DFT results

Task: estimate the r²SCAN on HSE06 geometries result for aluminum at the zinc position next to the oxygen self-interstitial in GaInO4Zn [P2/m, No. 10] (Ga and Zn ordered in rows, charge 0, spin 1/2, about C1 symmetry, nucleus: Ga with 5 O at 1.82 to 2.18 Å, 1.82 Å from the atom with the most spin) (remark: this charge is never the stable one).
Answer: nuclear quadrupole coupling constant (NQCC) of gallium-69 -36.8 MHz and spin density integrated over the atom's Voronoi cell -0.006 electrons

Q: What does DD-PBE0 on HSE06 geometries give for chromium at the gallium position in β-Ga2O3 [C2/m, No. 12] (charge +1, spin 1, on the Ga site with 6 O at a mean 2.00 Å, about Cs symmetry, nucleus: Ga with 4 O at 1.82 to 1.89 Å, 3.32 Å from the atom with the most spin, mean of 2 alike)?
A: The nuclear quadrupole coupling constant (NQCC) of gallium-69 is 23.5 MHz and the spin density integrated over the atom's Voronoi cell is 0.003 electrons.

Task: estimate the r²SCAN on HSE06 geometries result for Li on Ga's site in wurtzite GaN [P63mc] (charge 0, spin 1, about Cs symmetry, nucleus: Ga with 4 N at 1.94 to 1.95 Å, 3.54 Å from the atom with the most spin).
Answer: nuclear quadrupole coupling constant (NQCC) of gallium-69 -1.38 MHz and spin density integrated over the atom's Voronoi cell -0.002 electrons

Task: estimate the PBEsol on HSE06 geometries result for gallium at the silicon position in alpha-quartz O2Si (charge 0, spin 1/2, about C1 symmetry, nucleus: Ga with 4 O at 1.76 to 2.00 Å, part of the defect, 2.0 Å from the atom with the most spin) (remark: HSE06, which gave the structure, may spread the hole too far).
Answer: nuclear quadrupole coupling constant (NQCC) of gallium-69 54.8 MHz and spin density integrated over the atom's Voronoi cell -0.008 electrons